crystal & symmetry & functional & bulk modulus [GPa] \\
\hline
Ni$_{2}$CuAl$_{3}$ & Cmmm & PBEsol & 160 \\
SrZnGa & Imm2 & PBEsol & 46 \\